With PBE0-D3(BJ)/SMD//B3LYP-D4, we obtain for the breaking of the Ga-As bond in a cluster model of GaAs, Ga(OH)2(H2O)-AsH2, on reaction with H3PO4 in the aqueous phase (no further explicit waters, etchant at 1 mol/L, a path on which the metal first binds the new group) (remark: this method missed its lab check; the change with temperature is unreliable; the metal has fewer neighbors than in many solids, so may react far more easily than its film; the metal may hold too few waters; ωB97M-V's barriers on metals are below measured ones) a log10(k_Eyring/s⁻¹) per bond at 80 °C with 1 mol/L etchant of 3.5 and a log10(k_Eyring/s⁻¹) per bond at 160 °C with 1 mol/L etchant of 5.2.

Calculations on the gas-phase ligand exchange Cu(Me-amd) + AlCl3 → CuCl + Al(Me-amd)Cl2 (Me-amd: N,N'-dimethylacetamidinate) with ωB97M-V//ωB97X-D3(BJ) yield an Eckart κ(T) for the highest transition state at T = 100 °C of 1, an Eckart κ(T) for the highest transition state at T = 200 °C of 1, an Eckart κ(T) for the highest transition state at T = 300 °C of 1 and an Eckart κ(T) for the highest transition state at T = 400 °C of 1.

Calculations on I41/amd TiO2 (anatase) as a freestanding (100) slab 7 cation layers thick (no adsorbates) with r2SCAN+rVV10 (remark: not checked against measurements) yield an ECoN in cation layer 1 from the surface (mean of both sides) of 4.5, an ECoN in cation layer 2 from the surface (mean of both sides) of 5.7, an ECoN in cation layer 3 from the surface (mean of both sides) of 5.9 and an ECoN in cation layer 4 from the surface (mean of both sides) of 6.0.

With LAK, we obtain for interstitial O in a stack with an a-HfO2 dielectric and W(110) top and bottom electrodes (2.2 Å from the outermost electrode layer at interface 2, areal density 8.8×10¹³ cm⁻²) (remark: one site in one model; includes another atom's leaving its site; includes a wider rearrangement of the stack; not checked against measurements) an E_f at the electrode's E_F (O2 molecule reference) of -5.05 eV.

Calculations on an O atom (bonded to 2 In, 2 Ga and 1 Zn; 4.00 Å from the defect) at interstitial H (charge -1; as a hydroxyl; nearest metals Ga at 2.4 Å, Ga at 2.7 Å, In at 2.7 Å, Ga at 2.8 Å and Ga at 3.1 Å) in In-Ga-Zn oxide (amorphous, 2:1:1 metal atomic ratio) with HSE06 on r2SCAN geometries (remark: such values missed their lab check; a learned potential made the glass; the structure isn't a minimum in HSE06; it may ionize in a larger cell; metals trap two of the electrons, and in HSE06 such forms are almost never as stable as charge +1) yield a ¹⁷O QCC (C_Q) of 3.04 MHz.

With r2SCAN+rVV10, we obtain for HNMe2 adsorbed on amorphous InGaZnO4 with 6.9 OH per nm² (coverage 0.86 per nm², intact) (remark: one small patch, and a learned potential made the glass; the surface is metastable, as it has a lower form) a total Bader charge summed over the adsorbate atoms, net of nuclear charge of 0.10 e and an adsorption-induced change in vacuum level, ΔE_vac of -0.57 eV.

With HSE06 on r2SCAN geometries, we obtain for an O atom (bonded to 4 Zn at 1.94 to 2.02 Å) in In-Ga-Zn oxide (amorphous, 1:3:6 metal atomic ratio) (non-defective cell, melt-quench realization 4) (remark: such values missed their lab check; a learned potential made the glass) a ¹⁷O QCC (C_Q) of -2.23 MHz.

With RPBE + transition-state theory with r2SCAN vibrations, we obtain for the Ni vacancy on Ni-terminated δ-Ni2Si(100) (ideal bulk truncation, energetically most favorable termination) (remark: the same calculation in r2SCAN missed its lab check on pure metals' adatoms; a lower path may exist) a log10 of the single-defect diffusivity transverse to [010] in cm² s⁻¹ at 300 °C of -15.1, a log10(δD_s / cm³ s⁻¹) at 100 °C across [010], stoichiometric crystal of -34.3, a log10(δD_s / cm³ s⁻¹) at 300 °C across [010], stoichiometric crystal of -25.2 and a log10(δD_s / cm³ s⁻¹) at 400 °C across [010], stoichiometric crystal of -22.7.